First-principles data

| Crystal | Symmetry | Theory | Result |
|---|---|---|---|
| Ag₅Mg₆Sn | No. 71 | r2SCAN | unscreened free-electron (Drude) plasma energy 6.17 eV; lowest principal unscreened plasma frequency 5.79 eV; energy of the lowest-lying plasmon 9.72 eV; −ε1/ε2 at 633 nm 1.1; solar-weighted absorptance of an optically thick sample 21 %; light transmittance τv of a 10 nm layer 19 % |
| Rh2ZnB | R3m | r2SCAN | unscreened free-electron (Drude) plasma energy 6.10 eV; lowest principal unscreened plasma frequency 6.02 eV; energy of the lowest-lying plasmon 13.12 eV; −ε1/ε2 at 633 nm 0.08; solar-weighted absorptance of an optically thick sample 42 %; light transmittance τv of a 10 nm layer 35 % |
| LaY₃ | No. 194 | r2SCAN | unscreened free-electron (Drude) plasma energy 2.45 eV; lowest principal unscreened plasma frequency 2.16 eV; energy of the lowest-lying plasmon 7.41 eV; −ε1/ε2 at 633 nm 0.07; solar-weighted absorptance of an optically thick sample 42 %; light transmittance τv of a 10 nm layer 24 % |
| AuLaSSb | No. 166 | r²SCAN+rVV10 | unscreened free-electron (Drude) plasma energy 2.43 eV; lowest principal unscreened plasma frequency 0.72 eV; energy of the lowest-lying plasmon 11.38 eV; solar-weighted absorptance of an optically thick sample 59 %; light transmittance τv of a 10 nm layer 38 %; width of the photon-energy range with hyperbolic dispersion 0.18 eV |
| HoGa3 | P63/mmc | r2SCAN | unscreened free-electron (Drude) plasma energy 5.00 eV; lowest principal unscreened plasma frequency 4.64 eV; energy of the lowest-lying plasmon 14.36 eV; −ε1/ε2 at 633 nm 0.49; solar-weighted absorptance of an optically thick sample 29 %; light transmittance τv of a 10 nm layer 12 % |
| ZrSiAs | Pnma | r2SCAN | unscreened free-electron (Drude) plasma energy 3.41 eV; lowest principal unscreened plasma frequency 2.42 eV; energy of the lowest-lying plasmon 18.55 eV; solar-weighted absorptance of an optically thick sample 53 %; light transmittance τv of a 10 nm layer 24 %; width of the photon-energy range with hyperbolic dispersion 0.00 eV |
| Ru₂SbZn | No. 225 | r2SCAN | unscreened free-electron (Drude) plasma energy 6.21 eV; energy of the lowest-lying plasmon 4.42 eV; extent of the optically clear region above the plasmon energy 0.00 eV; solar-weighted absorptance of an optically thick sample 45 %; light transmittance τv of a 10 nm layer 23 %; average interband dielectric loss factor ε″ over the 800–2500 nm band 6.6 |
| Fe₂Ni₉Rh | No. 123 | r2SCAN | unscreened free-electron (Drude) plasma energy 5.91 eV; lowest principal unscreened plasma frequency 5.72 eV; −ε1/ε2 at 633 nm 0.40; solar-weighted absorptance of an optically thick sample 30 %; light transmittance τv of a 10 nm layer 15 %; width of the photon-energy range with hyperbolic dispersion 0.00 eV |
| Ba₂S₂Se₂U | No. 139 | r²SCAN+rVV10 | unscreened free-electron (Drude) plasma energy 1.33 eV; lowest principal unscreened plasma frequency 0.27 eV; energy of the lowest-lying plasmon 0.67 eV; extent of the optically clear region above the plasmon energy 0.12 eV; solar-weighted absorptance of an optically thick sample 80 %; light transmittance τv of a 10 nm layer 81 % |
| AsAu₃Ca₄ | No. 139 | r2SCAN | unscreened free-electron (Drude) plasma energy 4.40 eV; lowest principal unscreened plasma frequency 4.33 eV; energy of the lowest-lying plasmon 11.76 eV; −ε1/ε2 at 633 nm 0.14; solar-weighted absorptance of an optically thick sample 44 %; light transmittance τv of a 10 nm layer 25 % |
| Al₂BaGa₂Mg | No. 164 | r2SCAN | unscreened free-electron (Drude) plasma energy 5.54 eV; lowest principal unscreened plasma frequency 3.35 eV; energy of the lowest-lying plasmon 11.64 eV; −ε1/ε2 at 633 nm 0.29; solar-weighted absorptance of an optically thick sample 36 %; light transmittance τv of a 10 nm layer 22 % |
| Y6GeAs2Se3 | C2/m | r2SCAN | unscreened free-electron (Drude) plasma energy 4.17 eV; lowest principal unscreened plasma frequency 4.00 eV; energy of the lowest-lying plasmon 16.42 eV; solar-weighted absorptance of an optically thick sample 62 %; light transmittance τv of a 10 nm layer 55 %; width of the photon-energy range with hyperbolic dispersion 0.00 eV |
| Au₃Bi₃Sr | No. 176 | r²SCAN+rVV10 | unscreened free-electron (Drude) plasma energy 1.67 eV; lowest principal unscreened plasma frequency 1.42 eV; energy of the lowest-lying plasmon 10.98 eV; solar-weighted absorptance of an optically thick sample 42 %; light transmittance τv of a 10 nm layer 20 %; width of the photon-energy range with hyperbolic dispersion 0.00 eV |
| B₄NbY | No. 71 | r2SCAN | unscreened free-electron (Drude) plasma energy 4.07 eV; energy of the lowest-lying plasmon 20.13 eV; solar-weighted absorptance of an optically thick sample 45 %; light transmittance τv of a 10 nm layer 26 %; width of the photon-energy range with hyperbolic dispersion 0.00 eV; average interband dielectric loss factor ε″ over the 800–2500 nm band 35 |
| Nb5Pd | Cmmm | r2SCAN | unscreened free-electron (Drude) plasma energy 5.19 eV; lowest principal unscreened plasma frequency 5.04 eV; energy of the lowest-lying plasmon 12.86 eV; −ε1/ε2 at 633 nm 0.52; solar-weighted absorptance of an optically thick sample 30 %; light transmittance τv of a 10 nm layer 17 % |
| ordered Ta₀.₂₅Nb₀.₇₅C | No. 65 | r2SCAN | unscreened free-electron (Drude) plasma energy 7.09 eV; lowest principal unscreened plasma frequency 6.82 eV; energy of the lowest-lying plasmon 18.16 eV; −ε1/ε2 at 633 nm 0.43; solar-weighted absorptance of an optically thick sample 36 %; light transmittance τv of a 10 nm layer 43 % |
| Ir₃PdSn₄Sr₂ | No. 115 | r2SCAN | unscreened free-electron (Drude) plasma energy 3.68 eV; lowest principal unscreened plasma frequency 2.15 eV; energy of the lowest-lying plasmon 12.63 eV; −ε1/ε2 at 633 nm 0.56; solar-weighted absorptance of an optically thick sample 37 %; light transmittance τv of a 10 nm layer 38 % |
| Sr2GeSi2 | C2/m | r2SCAN | unscreened free-electron (Drude) plasma energy 3.01 eV; lowest principal unscreened plasma frequency 1.65 eV; energy of the lowest-lying plasmon 12.67 eV; solar-weighted absorptance of an optically thick sample 54 %; light transmittance τv of a 10 nm layer 35 %; width of the photon-energy range with hyperbolic dispersion 0.00 eV |
| GeLuTi | No. 129 | r2SCAN | unscreened free-electron (Drude) plasma energy 2.84 eV; lowest principal unscreened plasma frequency 1.64 eV; energy of the lowest-lying plasmon 16.19 eV; solar-weighted absorptance of an optically thick sample 52 %; light transmittance τv of a 10 nm layer 24 %; width of the photon-energy range with hyperbolic dispersion 0.00 eV |
| Sc2SbSe | R-3m | r2SCAN | unscreened free-electron (Drude) plasma energy 4.12 eV; lowest principal unscreened plasma frequency 3.97 eV; energy of the lowest-lying plasmon 17.11 eV; solar-weighted absorptance of an optically thick sample 58 %; light transmittance τv of a 10 nm layer 43 %; width of the photon-energy range with hyperbolic dispersion 0.00 eV |
| LuRu2Si2 | I4/mmm | r2SCAN | unscreened free-electron (Drude) plasma energy 4.68 eV; lowest principal unscreened plasma frequency 4.32 eV; energy of the lowest-lying plasmon 18.46 eV; solar-weighted absorptance of an optically thick sample 47 %; light transmittance τv of a 10 nm layer 31 %; width of the photon-energy range with hyperbolic dispersion 0.00 eV |
| Si₃Y | No. 63 | r2SCAN | unscreened free-electron (Drude) plasma energy 5.12 eV; lowest principal unscreened plasma frequency 2.74 eV; energy of the lowest-lying plasmon 16.38 eV; −ε1/ε2 at 633 nm 0.26; solar-weighted absorptance of an optically thick sample 39 %; light transmittance τv of a 10 nm layer 25 % |
| AgAu₆Cu | No. 123 | r2SCAN | unscreened free-electron (Drude) plasma energy 7.73 eV; lowest principal unscreened plasma frequency 7.46 eV; −ε1/ε2 at 633 nm 3.1; solar-weighted absorptance of an optically thick sample 20 %; light transmittance τv of a 10 nm layer 53 %; width of the photon-energy range with hyperbolic dispersion 0.00 eV |
| AuPd₃Si₄Y₂ | No. 115 | r2SCAN | unscreened free-electron (Drude) plasma energy 5.27 eV; lowest principal unscreened plasma frequency 4.65 eV; energy of the lowest-lying plasmon 15.52 eV; −ε1/ε2 at 633 nm 0.28; solar-weighted absorptance of an optically thick sample 41 %; light transmittance τv of a 10 nm layer 39 % |
| Fe₃MoV₄ | No. 47 | r2SCAN | unscreened free-electron (Drude) plasma energy 4.90 eV; lowest principal unscreened plasma frequency 4.63 eV; energy of the lowest-lying plasmon 15.82 eV; solar-weighted absorptance of an optically thick sample 40 %; light transmittance τv of a 10 nm layer 17 %; width of the photon-energy range with hyperbolic dispersion 0.00 eV |
| Ag₃GaMg₃Zn₂ | No. 189 | r2SCAN | unscreened free-electron (Drude) plasma energy 5.88 eV; lowest principal unscreened plasma frequency 5.66 eV; energy of the lowest-lying plasmon 11.32 eV; −ε1/ε2 at 633 nm 0.45; solar-weighted absorptance of an optically thick sample 25 %; light transmittance τv of a 10 nm layer 15 % |
| CRu₆Ta₂ | No. 225 | r2SCAN | unscreened free-electron (Drude) plasma energy 5.21 eV; energy of the lowest-lying plasmon 11.93 eV; solar-weighted absorptance of an optically thick sample 42 %; light transmittance τv of a 10 nm layer 12 %; average interband dielectric loss factor ε″ over the 800–2500 nm band 30 |
| Pd₆ScZn | No. 123 | r2SCAN | unscreened free-electron (Drude) plasma energy 4.70 eV; lowest principal unscreened plasma frequency 4.42 eV; energy of the lowest-lying plasmon 9.22 eV; solar-weighted absorptance of an optically thick sample 40 %; light transmittance τv of a 10 nm layer 17 %; width of the photon-energy range with hyperbolic dispersion 0.00 eV |
| Ag₇Ba₂Zn | No. 115 | r2SCAN | unscreened free-electron (Drude) plasma energy 3.94 eV; lowest principal unscreened plasma frequency 2.91 eV; energy of the lowest-lying plasmon 7.38 eV; −ε1/ε2 at 633 nm 0.73; solar-weighted absorptance of an optically thick sample 31 %; light transmittance τv of a 10 nm layer 33 % |
| CaPt₅ | No. 191 | r2SCAN | unscreened free-electron (Drude) plasma energy 5.13 eV; lowest principal unscreened plasma frequency 4.77 eV; energy of the lowest-lying plasmon 21.22 eV; −ε1/ε2 at 633 nm 0.57; solar-weighted absorptance of an optically thick sample 30 %; light transmittance τv of a 10 nm layer 23 % |
| AgCoSc₂ | No. 123 | r2SCAN | unscreened free-electron (Drude) plasma energy 4.38 eV; lowest principal unscreened plasma frequency 3.15 eV; energy of the lowest-lying plasmon 12.13 eV; solar-weighted absorptance of an optically thick sample 45 %; light transmittance τv of a 10 nm layer 36 %; width of the photon-energy range with hyperbolic dispersion 0.07 eV |
| DyLiSn | No. 186 | r2SCAN | unscreened free-electron (Drude) plasma energy 1.85 eV; lowest principal unscreened plasma frequency 1.67 eV; energy of the lowest-lying plasmon 13.33 eV; solar-weighted absorptance of an optically thick sample 53 %; light transmittance τv of a 10 nm layer 29 %; width of the photon-energy range with hyperbolic dispersion 0.00 eV |